According to r2SCAN, triclinic Cd$_{4}$At$_{7}$Cl (P1, No. 1) has a polycrystalline longitudinal sound velocity of 1.446 km/s, an isotropic aggregate V$_{S}$ of 0.810 km/s and a Debye temperature from elastic wave velocities of 75.26 K.

At the PBEsol level, Mo2AsP (Pmc21) shows a polycrystalline longitudinal sound velocity of 6.459 km/s, an isotropic aggregate V$_{S}$ of 3.574 km/s and a Debye temperature from elastic wave velocities of 480.4 K.

According to PET-OMat-S+D3(BJ) (machine-learned potential), triclinic AlGa$_{5}$N$_{5}$P (P1, No. 1) has a polycrystalline longitudinal sound velocity of 7.182 km/s, an isotropic aggregate V$_{S}$ of 4.150 km/s and a Debye temperature from elastic wave velocities of 589.4 K.

At the r2SCAN level, monoclinic Mn$_{3}$V$_{2}$PtC$_{2}$ (Cm, No. 8) (remark: doubtful) shows a polycrystalline longitudinal sound velocity of 5.282 km/s, an isotropic aggregate V$_{S}$ of 3.392 km/s and a Debye temperature from elastic wave velocities of 495.5 K.

At the PBEsol level, tetragonal Ba$_{4}$Mg$_{4}$PbGe$_{3}$ (I4mm, No. 107) shows a polycrystalline longitudinal sound velocity of 3.563 km/s, an isotropic aggregate V$_{S}$ of 2.121 km/s and a Debye temperature from elastic wave velocities of 227.1 K.

At the PBEsol level, zinc blende InSb shows a polycrystalline longitudinal sound velocity of 3.491 km/s, an isotropic aggregate V$_{S}$ of 1.870 km/s and a Debye temperature from elastic wave velocities of 190.7 K. Experimentally, InSb (F-43m) has a longitudinal speed of sound of 3.8 km/s, a transverse speed of sound of 1.91 km/s (293 K) and a Debye temperature of 203 K (zincblende, 300 K).

At the PBEsol level, rock-salt BaO (Fm-3m) shows a polycrystalline longitudinal sound velocity of 4.560 km/s, an isotropic aggregate V$_{S}$ of 2.472 km/s and a Debye temperature from elastic wave velocities of 299.1 K. As measured, BaO (Fm-3m) has a longitudinal speed of sound of 4.528 km/s (rock salt, 296 K, adiabatic, Hill average of single-crystal constants, ultrasonic pulse), a transverse speed of sound of 2.476 km/s (rock salt, 296 K, adiabatic, Hill average of single-crystal constants, ultrasonic pulse) and a Debye temperature of 320 K.

According to PBEsol, Nb4Ru4CN3 (I4mm) has a polycrystalline longitudinal sound velocity of 7.366 km/s, an isotropic aggregate V$_{S}$ of 4.125 km/s and a Debye temperature from elastic wave velocities of 600.0 K.

At the PET-OMat-S (machine-learned potential) level, cubic Au$_{12}$Ge (Im$\bar{3}$, No. 204) shows a polycrystalline longitudinal sound velocity of 2.887 km/s, an isotropic aggregate V$_{S}$ of 0.942 km/s and a Debye temperature from elastic wave velocities of 121.1 K.

At the PBEsol level, orthorhombic Ta$_{3}$Nb$_{2}$Fe (Cmmm, No. 65) shows a polycrystalline longitudinal sound velocity of 4.609 km/s, an isotropic aggregate V$_{S}$ of 2.065 km/s and a Debye temperature from elastic wave velocities of 273.5 K.

According to PBEsol, hexagonal MnFe$_{2}$Co (P$\bar{6}$m2, No. 187) has a polycrystalline longitudinal sound velocity of 6.993 km/s, an isotropic aggregate V$_{S}$ of 4.263 km/s and a Debye temperature from elastic wave velocities of 650.5 K.

According to PBEsol, SnSi3Ge4C8 (Fmm2) has a polycrystalline longitudinal sound velocity of 8.664 km/s, an isotropic aggregate V$_{S}$ of 5.373 km/s and a Debye temperature from elastic wave velocities of 776.6 K.

According to PBEsol, Zr3NbFe4P4 (Pm) has a polycrystalline longitudinal sound velocity of 7.429 km/s, an isotropic aggregate V$_{S}$ of 4.276 km/s and a Debye temperature from elastic wave velocities of 597.3 K.

According to PBEsol, monoclinic SrMg$_{5}$Sn$_{2}$O (Cm, No. 8) has a polycrystalline longitudinal sound velocity of 3.866 km/s, an isotropic aggregate V$_{S}$ of 1.587 km/s and a Debye temperature from elastic wave velocities of 193.2 K.

According to PBEsol, monoclinic CaLa$_{3}$Pt$_{2}$Si$_{2}$ (Pm, No. 6) has a polycrystalline longitudinal sound velocity of 3.684 km/s, an isotropic aggregate V$_{S}$ of 1.709 km/s and a Debye temperature from elastic wave velocities of 197.1 K.

According to PET-MAD-S 1.6 (machine-learned potential), triclinic Al$_{4}$GaN$_{3}$As$_{2}$ (P1, No. 1) has a polycrystalline longitudinal sound velocity of 7.422 km/s, an isotropic aggregate V$_{S}$ of 4.235 km/s and a Debye temperature from elastic wave velocities of 574.5 K.

According to SevenNet-l3i5 (machine-learned potential), In3AlGa2As3Sb3 (P31m) has a polycrystalline longitudinal sound velocity of 3.726 km/s, an isotropic aggregate V$_{S}$ of 1.958 km/s and a Debye temperature from elastic wave velocities of 210.4 K.

At the r2SCAN level, cubic Ca$_{3}$PCl$_{3}$ shows a polycrystalline longitudinal sound velocity of 6.001 km/s, an isotropic aggregate V$_{S}$ of 3.588 km/s and a Debye temperature from elastic wave velocities of 397.7 K.

At the LDA level, cubic Ba$_{2}$ZrTaO$_{6}$ (Fm$\bar{3}$m, No. 225) shows a polycrystalline longitudinal sound velocity of 6.430 km/s, an isotropic aggregate V$_{S}$ of 3.556 km/s and a Debye temperature from elastic wave velocities of 492.9 K.

According to HSE06, Ti3V3Pt2 (R32) has a polycrystalline longitudinal sound velocity of 6.072 km/s, an isotropic aggregate V$_{S}$ of 3.385 km/s and a Debye temperature from elastic wave velocities of 459.9 K.

According to vdW-DF3-opt2, cubic PbSiO$_{3}$ (Pm$\bar{3}$m, No. 221) has a polycrystalline longitudinal sound velocity of 6.462 km/s, an isotropic aggregate V$_{S}$ of 3.726 km/s and a Debye temperature from elastic wave velocities of 565.3 K.

At the PBEsol level, tetragonal Fe$_{2}$PtNi (I4/mmm, No. 139) shows a polycrystalline longitudinal sound velocity of 5.348 km/s, an isotropic aggregate V$_{S}$ of 2.837 km/s and a Debye temperature from elastic wave velocities of 410.8 K.

According to r2SCAN, tetragonal Cs$_{2}$AgPbBr$_{5}$Cl (I4mm, No. 107) has a polycrystalline longitudinal sound velocity of 2.905 km/s, an isotropic aggregate V$_{S}$ of 1.487 km/s and a Debye temperature from elastic wave velocities of 151.7 K.

According to PBEsol, CrNbCN (R3m) has a polycrystalline longitudinal sound velocity of 8.052 km/s, an isotropic aggregate V$_{S}$ of 4.500 km/s and a Debye temperature from elastic wave velocities of 698.9 K.

According to PBEsol, orthorhombic La$_{3}$AgAu (Cmcm, No. 63) has a polycrystalline longitudinal sound velocity of 2.891 km/s, an isotropic aggregate V$_{S}$ of 1.512 km/s and a Debye temperature from elastic wave velocities of 167.6 K.

According to vdW-DF2, tetragonal HfTiInAl (I4/mmm, No. 139) has a polycrystalline longitudinal sound velocity of 4.443 km/s, an isotropic aggregate V$_{S}$ of 2.436 km/s and a Debye temperature from elastic wave velocities of 297.8 K.

According to PBEsol, monoclinic V$_{2}$GeO$_{6}$ (C2/m, No. 12) has a polycrystalline longitudinal sound velocity of 6.521 km/s, an isotropic aggregate V$_{S}$ of 3.346 km/s and a Debye temperature from elastic wave velocities of 516.0 K.

According to PBE0, half-Heusler TiNiGe has a polycrystalline longitudinal sound velocity of 6.595 km/s, an isotropic aggregate V$_{S}$ of 3.771 km/s and a Debye temperature from elastic wave velocities of 509.8 K.

According to SevenNet-0 (machine-learned potential), half-Heusler TiPtGe has a polycrystalline longitudinal sound velocity of 4.173 km/s, an isotropic aggregate V$_{S}$ of 1.492 km/s and a Debye temperature from elastic wave velocities of 192.8 K.

According to PET-OMat-S (machine-learned potential), B2AlIn5Sb4As4 (Imm2) has a polycrystalline longitudinal sound velocity of 4.036 km/s, an isotropic aggregate V$_{S}$ of 2.189 km/s and a Debye temperature from elastic wave velocities of 241.6 K.

At the PBEsol level, monoclinic Pd$_{3}$Ni$_{7}$ (C2/m, No. 12) shows a polycrystalline longitudinal sound velocity of 5.739 km/s, an isotropic aggregate V$_{S}$ of 2.981 km/s and a Debye temperature from elastic wave velocities of 436.9 K.

At the MACE-MPA-0 (machine-learned potential) level, monoclinic Ga$_{8}$AlInAs$_{2}$P$_{8}$ (C2, No. 5) shows a polycrystalline longitudinal sound velocity of 5.683 km/s, an isotropic aggregate V$_{S}$ of 3.151 km/s and a Debye temperature from elastic wave velocities of 373.1 K.